CaCrRh2 in P4/mmm (at 6 GPa) was studied in OFR2, where its magnetic moment per atom equals 0.56 Bohr magnetons per atom. Within PBEsol, WSi3C4 in R3m is found to have an average volume per atom of 10.9 A^3/atom. PbBeZnSe3 in P3m1 was studied in HSE06, where its calculated E_gap equals 0.87 eV. Experiment gives Fe2O3 (R-3c) an ordered moment of 5 μB (α, corundum, for Fe). α-Fe2O3 in R-3c was studied in MS-B86bl, where its N(E) within ~0.2 eV of EF equals 0.270 states/eV per atom, its spin polarization near the Fermi level equals -32.60 % and its maximum spin magnetic moment on a single atom equals 4.170 μB. CsRb2ReO4 in I-4 was studied in r2SCAN, where its hole effective mass (harmonic mean over directions) equals 3.998 m_e. Ge2Sn4Se5Te in P3m1 was studied in OFR2, where its heat of formation equals -0.31 eV atom⁻¹. Sr4In2Zn6Sn3Ge5 in Fmm2 (-0.75% biaxial strain in the (001) plane) was studied in PBEsol, where its average volume per atom equals 22.3 A^3/atom. YAl2B5N8 in P3m1 was studied in r2SCAN+D3(BJ), where its N(E) within ~0.4 eV of EF equals 0.080 states/eV per atom.